Calculated properties

Calculations on gaseous SiCl(NH2)3⁻ (doublet, in loosely held pieces, anion of: triaminochlorosilane) with ωB97X-D3(BJ) (remark: the ion is at best metastable) yield an interatomic distance d(Si-Cl) of 3.967 angstrom and a d_min(Si–N) of 1.712 angstrom.